Computed values

Task: estimate the r2SCAN result for orthorhombic AlAuMoTi (#47).
Answer: imaginary dielectric function ε2 (interband only) at 0.5 eV 50, imaginary dielectric function ε2 (interband only) at 0.75 eV 36, imaginary dielectric function ε2 (interband only) at 1 eV 39, imaginary dielectric function ε2 (interband only) at 1.25 eV 47, imaginary dielectric function ε2 (interband only) at 1.5 eV 36 and imaginary dielectric function ε2 (interband only) at 2 eV 18

Q: What does r2SCAN give for tetragonal Cr₂FeNZn (#123)?
A: The imaginary dielectric function ε2 (interband only) at 3 eV is 16 and the imaginary dielectric function ε2 (interband only) at 5 eV is 7.7.

Q: What does r2SCAN give for orthorhombic MgNiSn₂ (#63)?
A: The imaginary dielectric function ε2 (interband only) at 0.5 eV is 51, the imaginary dielectric function ε2 (interband only) at 0.75 eV is 55, the imaginary dielectric function ε2 (interband only) at 1 eV is 56, the imaginary dielectric function ε2 (interband only) at 1.25 eV is 38, the imaginary dielectric function ε2 (interband only) at 1.5 eV is 33 and the imaginary dielectric function ε2 (interband only) at 2 eV is 24.

Q: What does r2SCAN give for Pt5Au (P4/mmm)?
A: The imaginary dielectric function ε2 (interband only) at 3 eV is 11 and the imaginary dielectric function ε2 (interband only) at 5 eV is 4.5.

Task: estimate the r2SCAN result for CsCl-type CaCd.
Answer: imaginary dielectric function ε2 (interband only) at 0.5 eV 8.1, imaginary dielectric function ε2 (interband only) at 0.75 eV 3.1, imaginary dielectric function ε2 (interband only) at 1 eV 2.9, imaginary dielectric function ε2 (interband only) at 1.25 eV 2.7, imaginary dielectric function ε2 (interband only) at 1.5 eV 2.7 and imaginary dielectric function ε2 (interband only) at 2 eV 7.5

Q: What does r2SCAN give for triclinic NbScZr₃ (#2)?
A: The imaginary dielectric function ε2 (interband only) at 0.5 eV is 99, the imaginary dielectric function ε2 (interband only) at 0.75 eV is 68, the imaginary dielectric function ε2 (interband only) at 1 eV is 52, the imaginary dielectric function ε2 (interband only) at 1.25 eV is 42, the imaginary dielectric function ε2 (interband only) at 1.5 eV is 33 and the imaginary dielectric function ε2 (interband only) at 2 eV is 23.

Q: What does r2SCAN give for monoclinic Ge₃Rh₂ (#12)?
A: The imaginary dielectric function ε2 (interband only) at 0.5 eV is 41, the imaginary dielectric function ε2 (interband only) at 0.75 eV is 31, the imaginary dielectric function ε2 (interband only) at 1 eV is 20, the imaginary dielectric function ε2 (interband only) at 1.25 eV is 17, the imaginary dielectric function ε2 (interband only) at 1.5 eV is 16 and the imaginary dielectric function ε2 (interband only) at 2 eV is 22.

Q: What does r2SCAN+rVV10 give for cubic Br₁₅PtZr₆ (#229)?
A: The imaginary dielectric function ε2 (interband only) at 3 eV is 5.2 and the imaginary dielectric function ε2 (interband only) at 5 eV is 2.6.

Q: What does r2SCAN give for Fe5Pt (Cmmm)?
A: The imaginary dielectric function ε2 (interband only) at 0.5 eV is 53, the imaginary dielectric function ε2 (interband only) at 0.75 eV is 35, the imaginary dielectric function ε2 (interband only) at 1 eV is 29, the imaginary dielectric function ε2 (interband only) at 1.25 eV is 26, the imaginary dielectric function ε2 (interband only) at 1.5 eV is 22 and the imaginary dielectric function ε2 (interband only) at 2 eV is 18.

Task: estimate the r2SCAN result for tetragonal HfRuZr (#107).
Answer: imaginary dielectric function ε2 (interband only) at 3 eV 21 and imaginary dielectric function ε2 (interband only) at 5 eV 9.2

Task: estimate the r2SCAN result for trigonal Rh₃Y₂Zr (#164).
Answer: imaginary dielectric function ε2 (interband only) at 0.5 eV 72, imaginary dielectric function ε2 (interband only) at 0.75 eV 35, imaginary dielectric function ε2 (interband only) at 1 eV 26, imaginary dielectric function ε2 (interband only) at 1.25 eV 20, imaginary dielectric function ε2 (interband only) at 1.5 eV 17 and imaginary dielectric function ε2 (interband only) at 2 eV 12

Q: What does r2SCAN give for tetragonal Fe₂MnZn (#123)?
A: The imaginary dielectric function ε2 (interband only) at 3 eV is 11 and the imaginary dielectric function ε2 (interband only) at 5 eV is 6.9.